Computed values

tetragonal cadmium selenide (CdSe) [P4₂/mnm], (001) slab, thickness t = 6.5 Å by LDA => electron affinity 4.27 eV; vs measured: CdSe (P63mc): electron affinity 4.95 eV (approximate value)
NaBGeO4 [I-4], (100) surface, 4.8 Å film by vdW-DF-cx => electron affinity 1.90 eV
orthorhombic Hg1 Mg1 S2 (010) surface [Pna2₁], thickness t = 12.2 Å by AM05 => electron affinity 3.98 eV
As1 Bi1 Se3, 2D sheet by HSE06 => electron affinity 4.79 eV
InGa3Se4 [Cm], sheet, 2 layers by SCAN+rVV10 (remark: doubtful) => electron affinity 4.22 eV
orthorhombic Al1 As1 In2 N2 (100) surface [Imm2], thickness t = 9.2 Å by HSE06 => electron affinity 4.34 eV
trigonal Bi2 Cs1 Na5 (11-20) surface [P3m1], thickness t = 5.4 Å by PBEsol => electron affinity 2.41 eV
trigonal Ag1 P2 Sc1 Se6 [P-31c], 2D sheet, 4-layer slab by HSE06+D3 (remark: doubtful: the cell may not be fully relaxed) => electron affinity 3.74 eV
FrAuSe [Cmcm], (100) surface, 3.6 Å film by r2SCAN => electron affinity 2.02 eV
Au1 Bi1 O2, slab cut parallel to the (001) plane, approximately 12 Å thick, indexed in the ordered unit cell, with Sb on the outermost Bi sites by PBEsol => electron affinity 3.78 eV
tetragonal Ag2 Ge1 Hg1 Se4 (100) surface [I-42m], thickness t = 8.8 Å by HISS+SOC => electron affinity 5.23 eV
IrBiSe [P213], (001) surface, 12.6 Å film by PBEsol => electron affinity 4.45 eV
AgC4N3 [Ima2], sheet, 2 layers by r²SCAN+D4 => electron affinity 2.63 eV
monoclinic S1 Sc1 Se1 (110) surface [C2/m], thickness t = 14.5 Å by vdW-DF3-opt2 => electron affinity 3.85 eV
orthorhombic Cd1 Mg1 Te2 (110) surface [Pmc2₁], thickness t = 15.8 Å by r2SCAN => electron affinity 3.59 eV
monoclinic Bi1 Br6 Rh1 [C2], 2D sheet, 1-layer-thick film by TM => electron affinity 4.63 eV
monoclinic Cs1 Mg1 Na1 O2 (001) surface [C2/c], thickness t = 9.7 Å by PBEsol => electron affinity 1.58 eV
CdSn3Se4 [R-3m], (10-10) surface, 4.8 Å film by LDA => electron affinity 4.28 eV
cubic potassium cesium antimonide (CsK₂Sb) [Fm-3m], (110) slab, thickness t = 9.1 Å by SCAN+rVV10 => electron affinity 2.35 eV; vs measured: CsK2Sb (Fm-3m): electron affinity 1.1 eV
monoclinic Al1 Ga5 N3 Sb3 (010) surface [Cm], thickness t = 5.6 Å by HSE06 => electron affinity 3.98 eV
rhombohedral As1 Bi1 Hg1 (11-20) surface [R3m], thickness t = 10.0 Å by PBEsol => electron affinity 3.80 eV
monoclinic Ba1 F1 Sb1 Se2 [P2₁/c], 2D sheet, 1-layer-thick film by rev-vdW-DF2 => electron affinity 4.27 eV
monoclinic I2 S1 Sb2 Se1 [Pm], 2D sheet, 1-layer-thick film by r²SCAN+D3(BJ) (remark: doubtful) => electron affinity 4.16 eV
rhombohedral Al1 Ga3 N4 (11-20) surface [R3m], thickness t = 4.7 Å by r²SCAN+D4 => electron affinity 3.93 eV